Simulation summary

Calculations on an N atom (in C7H11NZr; bonded to 2 C and Zr; accepting an H bond from O) of the adsorbed product of the step O-Zr(C5H5)(NMe2)2* + H → O-Zr(C5H5)(NMe2)* + HNMe2 (earlier: ZrCp(NMe2)3 binds at O-H and loses NMe2 as HNMe2) on α-cristobalite SiO2(101) with 4.9 Q³ silanols/nm² (surface concentration Γ = 0.61 nm⁻²) with r²SCAN ΔSCF on r²SCAN+rVV10 geometries (remark: not checked against measurements; the product may have lower forms) yield a core-level N 1s binding-energy shift (relative to N bonded to 2 C and Zr in gaseous ZrCp(NMe2)3) of -0.01 eV, an initial-state part of the N 1s shift (relative to N bonded to 2 C and Zr in gaseous ZrCp(NMe2)3) of 0.46 eV and a final-state (screening) part of the N 1s shift (relative to N bonded to 2 C and Zr in gaseous ZrCp(NMe2)3) of -0.47 eV.